First-principles data

Q: What does r2SCAN give for V5Ge3B (P63/mcm)?
A: The d(log moment)/d(log volume) is 15.2 and the inverse volume compressibility is 134 GPa.

Q: What does r2SCAN give for yttrium manganese nickel germanide (YMnNiGe₂) (I-4m2)?
A: The d(log moment)/d(log volume) is 0.41 and the inverse volume compressibility is 111 GPa.

Q: What does r2SCAN+U give for SrFe₂P₄O₁₄ (P-1)?
A: The d(log moment)/d(log volume) is 0.00 and the inverse volume compressibility is 69.3 GPa.

Q: What does r2SCAN give for LaFe₂Al intermetallic (Pmma)?
A: The d(log moment)/d(log volume) is 0.72 and the inverse volume compressibility is 66.9 GPa.

Task: estimate the r2SCAN result for HfMn₆Ga₆ intermetallic (Imm2).
Answer: d(log moment)/d(log volume) 1.11 and inverse volume compressibility 90.7 GPa

Task: estimate the r2SCAN+U result for iron platinum oxide (Fe₂PtO₆) (Pnnm).
Answer: d(log moment)/d(log volume) 0.40 and inverse volume compressibility 107 GPa

Q: What does r2SCAN give for CoAu₅ intermetallic (P4/mmm)?
A: The d(log moment)/d(log volume) is 0.51 and the inverse volume compressibility is 151 GPa.

Q: What does r2SCAN give for Nb₂Fe₃Co intermetallic (P6₃/mmc)?
A: The d(log moment)/d(log volume) is 1.33 and the inverse volume compressibility is 163 GPa.

Task: estimate the r2SCAN result for lanthanum sulfide (La₈S) (P-62m).
Answer: d(log moment)/d(log volume) 2.55 and inverse volume compressibility 29.1 GPa

Task: estimate the r2SCAN result for Ce₃B₂N₄ (Immm).
Answer: d(log moment)/d(log volume) 5.62 and inverse volume compressibility 134 GPa

Task: estimate the r2SCAN result for TiW intermetallic (P2₁/m).
Answer: d(log moment)/d(log volume) 5.13 and inverse volume compressibility 188 GPa

Task: estimate the r2SCAN result for LaFe2B2 (I4/mmm).
Answer: d(log moment)/d(log volume) 0.82 and inverse volume compressibility 129 GPa

Q: What does r2SCAN give for ordered TiTa₀.₅Nb₀.₅ (Cmcm)?
A: The d(log moment)/d(log volume) is 1.31 and the inverse volume compressibility is 143 GPa.

Task: estimate the r2SCAN result for Y3FeGa3Sn2 (P-62m).
Answer: d(log moment)/d(log volume) 1.01 and inverse volume compressibility 72.0 GPa

Q: What does r2SCAN give for YCu6O8 (Fm-3m)?
A: The d(log moment)/d(log volume) is 0.51 and the inverse volume compressibility is 144 GPa.

Task: estimate the r2SCAN result for lithium silver ruthenium oxide (LiAg₃Ru₂O₆) (C2/m).
Answer: d(log moment)/d(log volume) 0.09 and inverse volume compressibility 113 GPa

Task: estimate the r2SCAN+rVV10 result for Ta₃Te₂Se₄ (P3m1).
Answer: d(log moment)/d(log volume) 0.43 and inverse volume compressibility 30.9 GPa

Task: estimate the r2SCAN+U result for CrCu₂YSr₂O₈ (P4/mmm).
Answer: d(log moment)/d(log volume) 0.65 and inverse volume compressibility 140 GPa

Task: estimate the r2SCAN+U result for samarium manganese oxide (SmMn₇O₁₂) (Im-3) (remark: 4f moments left out).
Answer: d(log moment)/d(log volume) 0.30 and inverse volume compressibility 201 GPa

Q: What does r2SCAN+rVV10 give for thallium chromium selenide (Tl₃CrSe₄) (I-43m)?
A: The d(log moment)/d(log volume) is -0.12 and the inverse volume compressibility is 29.4 GPa.

Q: What does r2SCAN give for V₅NiPd₄ intermetallic (P4/mmm)?
A: The d(log moment)/d(log volume) is 4.23 and the inverse volume compressibility is 165 GPa.

Q: What does r2SCAN give for Fe4CoAl (P4/mmm)?
A: The d(log moment)/d(log volume) is 0.61 and the inverse volume compressibility is 166 GPa.

Q: What does r2SCAN give for V₂CoPd intermetallic (P4/mmm)?
A: The d(log moment)/d(log volume) is 5.85 and the inverse volume compressibility is 169 GPa.

Q: What does r2SCAN give for TiAgAuIn (I-4m2)?
A: The d(log moment)/d(log volume) is 3.32 and the inverse volume compressibility is 118 GPa.